Q: What does MACE-MPA-0 (machine-learned potential) give for Ni3AgIn2Bi [No. 8]?
A: The polycrystalline shear modulus in the Voigt-Reuss-Hill approximation is 27.74 GPa, the E_VRH is 74.42 GPa, the Poisson's ratio from the Hill-averaged bulk and shear moduli is 0.341, the aggregate compressional wave velocity VP is 3.522 km/s, the shear sound speed (polycrystalline) is 1.729 km/s and the Debye temperature ΘD from the average sound velocity is 218.7 K.

Q: What does PBEsol give for ScCo2TaO6 [No. 146] (remark: doubtful: the cells may be in different spin or electronic states, so their differences needn't come from the stated change)?
A: The polycrystalline shear modulus in the Voigt-Reuss-Hill approximation is 65.92 GPa, the E_VRH is 177.1 GPa, the C11 is 258.7 GPa, the C12 is 128.9 GPa, the C13 is 158.5 GPa and the C33 is 300.4 GPa.

Task: estimate the PET-MAD-S 1.6 (machine-learned potential) result for bismuth niobate (BiNbO4) [No. 141].
Answer: polycrystalline shear modulus in the Voigt-Reuss-Hill approximation 34.79 GPa, E_VRH 94.74 GPa, C11 201.2 GPa, C12 46.61 GPa, C13 78.98 GPa and C33 223.6 GPa

Q: What does SevenNet-l3i5 (machine-learned potential) give for PbIr2S6 [No. 162]?
A: The polycrystalline shear modulus in the Voigt-Reuss-Hill approximation is 10.67 GPa, the E_VRH is 30.01 GPa, the C11 is 100.7 GPa, the C12 is 86.59 GPa, the C13 is 41.88 GPa and the C33 is 42.17 GPa.

Q: What does PET-OMAD-S (machine-learned potential) give for YZrPt2 [No. 123]?
A: The polycrystalline shear modulus in the Voigt-Reuss-Hill approximation is 34.60 GPa, the E_VRH is 95.15 GPa, the C11 is 169.4 GPa, the C12 is 109.3 GPa, the C13 is 102.1 GPa and the C33 is 174.7 GPa.

Q: What does rVV10 give for gallium oxybromide (GaOBr) [No. 59]?
A: The polycrystalline shear modulus in the Voigt-Reuss-Hill approximation is 25.18 GPa, the E_VRH is 63.83 GPa and the Poisson's ratio from the Hill-averaged bulk and shear moduli is 0.267.

Task: estimate the MACE-MPA-0 (machine-learned potential) result for CoAu2Sn4 [No. 12].
Answer: polycrystalline shear modulus in the Voigt-Reuss-Hill approximation 24.03 GPa, E_VRH 65.03 GPa, Poisson's ratio from the Hill-averaged bulk and shear moduli 0.353, aggregate compressional wave velocity VP 3.270 km/s, shear sound speed (polycrystalline) 1.558 km/s and Debye temperature ΘD from the average sound velocity 185.6 K

Q: What does r²SCAN give for NiCu6Al7 [No. 10]?
A: The polycrystalline shear modulus in the Voigt-Reuss-Hill approximation is 44.60 GPa, the E_VRH is 121.1 GPa, the Poisson's ratio from the Hill-averaged bulk and shear moduli is 0.357, the aggregate compressional wave velocity VP is 5.847 km/s, the shear sound speed (polycrystalline) is 2.757 km/s and the Debye temperature ΘD from the average sound velocity is 395.8 K.

Q: What does MACE-MPA-0 (machine-learned potential) give for Ba2Mg4CoPt [No. 6]?
A: The polycrystalline shear modulus in the Voigt-Reuss-Hill approximation is 22.17 GPa, the E_VRH is 54.87 GPa, the largest normal-mode wavenumber at the simulation cell's Brillouin-zone center is 272.3 cm⁻¹, the relative energy taking the Amm2 atomic ordering with 67% unlike-species pairs as zero is 2.156 meV/atom, the Poisson's ratio from the Hill-averaged bulk and shear moduli is 0.237 and the aggregate compressional wave velocity VP is 3.649 km/s.

Q: What does PET-OMAD-S (machine-learned potential) give for V3Mo4 [No. 139]?
A: The polycrystalline shear modulus in the Voigt-Reuss-Hill approximation is 62.54 GPa, the E_VRH is 171.5 GPa, the C11 is 361.2 GPa, the C12 is 150.7 GPa, the C13 is 152.6 GPa and the C33 is 361.7 GPa.

Q: What does MACE-MPA-0 (machine-learned potential) give for Pb2CPNIBr [Pm]?
A: The polycrystalline shear modulus in the Voigt-Reuss-Hill approximation is 6.24 GPa, the E_VRH is 16.52 GPa, the Poisson's ratio from the Hill-averaged bulk and shear moduli is 0.323, the aggregate compressional wave velocity VP is 2.126 km/s, the shear sound speed (polycrystalline) is 1.088 km/s and the Debye temperature ΘD from the average sound velocity is 116.1 K.

Task: estimate the MACE-MPA-0 (machine-learned potential) result for Na4CdZnSn2 [No. 12].
Answer: polycrystalline shear modulus in the Voigt-Reuss-Hill approximation 10.97 GPa, E_VRH 28.32 GPa, Poisson's ratio from the Hill-averaged bulk and shear moduli 0.291, aggregate compressional wave velocity VP 3.143 km/s, shear sound speed (polycrystalline) 1.707 km/s and Debye temperature ΘD from the average sound velocity 186.8 K

Q: What does SevenNet-0 (machine-learned potential) give for RbLiRhF6 [No. 149]?
A: The polycrystalline shear modulus in the Voigt-Reuss-Hill approximation is 10.62 GPa, the E_VRH is 28.02 GPa, the C11 is 43.39 GPa, the C12 is 22.20 GPa, the C13 is 15.91 GPa and the C33 is 38.46 GPa.

Q: What does PBEsol give for BaCa3Mg4P4H4 [I4mm]?
A: The polycrystalline shear modulus in the Voigt-Reuss-Hill approximation is 29.28 GPa, the E_VRH is 72.19 GPa, the C11 is 99.45 GPa, the C12 is 31.80 GPa and the C13 is 30.30 GPa.

Q: What does MACE-MPA-0 (machine-learned potential) give for CaAlCuS3 [No. 63]?
A: The polycrystalline shear modulus in the Voigt-Reuss-Hill approximation is 25.59 GPa, the E_VRH is 67.59 GPa, the Poisson's ratio from the Hill-averaged bulk and shear moduli is 0.321, the aggregate compressional wave velocity VP is 5.266 km/s, the shear sound speed (polycrystalline) is 2.704 km/s and the Debye temperature ΘD from the average sound velocity is 344.5 K.

Q: What does PET-OMat-S (machine-learned potential) give for Lu4ScAl5 [No. 123]?
A: The polycrystalline shear modulus in the Voigt-Reuss-Hill approximation is 31.38 GPa, the E_VRH is 81.75 GPa, the C11 is 80.19 GPa, the C12 is 64.47 GPa, the C13 is 64.95 GPa and the C33 is 73.79 GPa.

Q: What does PET-MAD-S 1.6 (machine-learned potential) give for CdAt2 [No. 122] (remark: doubtful: it relaxed to a cell whose proportions differ from the given one's by over 8%)?
A: The polycrystalline shear modulus in the Voigt-Reuss-Hill approximation is 4.28 GPa, the E_VRH is 11.55 GPa, the C11 is 15.78 GPa, the C12 is 11.87 GPa, the C13 is 10.97 GPa and the C33 is 15.28 GPa.

Q: What does MACE-MPA-0 (machine-learned potential) give for Nb2V2B3 [No. 12]?
A: The polycrystalline shear modulus in the Voigt-Reuss-Hill approximation is 104.4 GPa, the E_VRH is 266.4 GPa, the Poisson's ratio from the Hill-averaged bulk and shear moduli is 0.276, the aggregate compressional wave velocity VP is 7.365 km/s, the shear sound speed (polycrystalline) is 4.098 km/s and the Debye temperature ΘD from the average sound velocity is 589.9 K.

Task: estimate the MACE-MPA-0 (machine-learned potential) result for RhCo3Ni2Al6 [No. 139].
Answer: polycrystalline shear modulus in the Voigt-Reuss-Hill approximation 89.16 GPa, E_VRH 229.9 GPa, C11 322.6 GPa, C12 82.13 GPa, C13 143.6 GPa and C33 252.0 GPa

Q: What does MACE-MPA-0 (machine-learned potential) give for CdPtF6 [P-31c]?
A: The polycrystalline shear modulus in the Voigt-Reuss-Hill approximation is 14.73 GPa, the E_VRH is 38.51 GPa, the C11 is 42.66 GPa, the C12 is 21.02 GPa, the C13 is 29.59 GPa and the C33 is 66.96 GPa.

Q: What does SevenNet-l3i5 (machine-learned potential) give for Ag8Zr [No. 139]?
A: The polycrystalline shear modulus in the Voigt-Reuss-Hill approximation is 24.28 GPa, the E_VRH is 66.86 GPa, the C11 is 126.2 GPa, the C12 is 62.28 GPa, the C13 is 82.22 GPa and the C33 is 110.3 GPa.

Task: estimate the PBEsol result for YCdAsO [P4/nmm].
Answer: polycrystalline shear modulus in the Voigt-Reuss-Hill approximation 35.34 GPa, E_VRH 91.93 GPa, C11 165.4 GPa, C12 45.50 GPa and C13 45.51 GPa

Q: What does PET-OMat-S (machine-learned potential) give for Ba2Mg4Ni2ZnCd [No. 99]?
A: The polycrystalline shear modulus in the Voigt-Reuss-Hill approximation is 14.64 GPa, the E_VRH is 38.79 GPa, the C11 is 50.08 GPa, the C12 is 28.01 GPa, the C13 is 30.30 GPa and the C33 is 55.23 GPa.

Q: What does PET-OMat-S (machine-learned potential) give for BeHgZn2S3Se [No. 8]?
A: The polycrystalline shear modulus in the Voigt-Reuss-Hill approximation is 26.64 GPa, the E_VRH is 69.85 GPa, the Poisson's ratio from the Hill-averaged bulk and shear moduli is 0.311, the aggregate compressional wave velocity VP is 4.373 km/s, the shear sound speed (polycrystalline) is 2.289 km/s and the Debye temperature ΘD from the average sound velocity is 276.1 K.

Q: What does MACE-MPA-0 (machine-learned potential) give for PtCoAl [P-62m]?
A: The polycrystalline shear modulus in the Voigt-Reuss-Hill approximation is 42.76 GPa, the E_VRH is 117.9 GPa, the total energy with respect to the C2/m structure is 145.3 meV/atom, the Poisson's ratio from the Hill-averaged bulk and shear moduli is 0.379, the aggregate compressional wave velocity VP is 4.376 km/s and the shear sound speed (polycrystalline) is 1.933 km/s.

Task: estimate the PET-MAD-S 1.6 (machine-learned potential) result for BaSrAgSb [No. 216].
Answer: polycrystalline shear modulus in the Voigt-Reuss-Hill approximation 16.79 GPa, E_VRH 43.01 GPa, C11 66.52 GPa, C12 15.75 GPa, C44 12.66 GPa and Poisson's ratio from the Hill-averaged bulk and shear moduli 0.281

Task: estimate the r²SCAN result for Cu2In2SnSb [R3m] (on the lattice of Au2In2SnSb).
Answer: polycrystalline shear modulus in the Voigt-Reuss-Hill approximation 13.11 GPa, E_VRH 34.80 GPa, C11 55.02 GPa, C12 21.85 GPa, C13 24.74 GPa and C33 49.05 GPa

Q: What does MACE-MPA-0 (machine-learned potential) give for BeIn5O8 [F-43m]?
A: The polycrystalline shear modulus in the Voigt-Reuss-Hill approximation is 45.72 GPa, the E_VRH is 121.2 GPa, the C11 is 176.1 GPa, the C12 is 85.18 GPa, the C44 is 45.89 GPa and the Poisson's ratio from the Hill-averaged bulk and shear moduli is 0.325.

Q: What does SevenNet-l3i5 (machine-learned potential) give for SrCaSc4O8 [No. 38]?
A: The polycrystalline shear modulus in the Voigt-Reuss-Hill approximation is 73.45 GPa, the E_VRH is 187.3 GPa, the Poisson's ratio from the Hill-averaged bulk and shear moduli is 0.275, the aggregate compressional wave velocity VP is 7.568 km/s, the shear sound speed (polycrystalline) is 4.216 km/s and the Debye temperature ΘD from the average sound velocity is 602.2 K.

Q: What does PET-OMat-S (machine-learned potential) give for Ti2Nb3Ru5 [No. 123]?
A: The polycrystalline shear modulus in the Voigt-Reuss-Hill approximation is 73.44 GPa, the E_VRH is 198.1 GPa, the C11 is 331.2 GPa, the C12 is 146.9 GPa, the C13 is 179.1 GPa and the C33 is 293.3 GPa.

Task: estimate the PBEsol result for Sr6CTeCl6 [No. 123].
Answer: polycrystalline shear modulus in the Voigt-Reuss-Hill approximation 19.56 GPa, E_VRH 49.38 GPa, C11 83.67 GPa, C12 8.99 GPa, C13 10.57 GPa and C33 83.59 GPa

Task: estimate the EAM (force field) result for Zr5Fe [C2/m].
Answer: polycrystalline shear modulus in the Voigt-Reuss-Hill approximation 30.90 GPa, E_VRH 84.71 GPa, Poisson's ratio from the Hill-averaged bulk and shear moduli 0.371, aggregate compressional wave velocity VP 4.665 km/s, shear sound speed (polycrystalline) 2.115 km/s and Debye temperature ΘD from the average sound velocity 259.3 K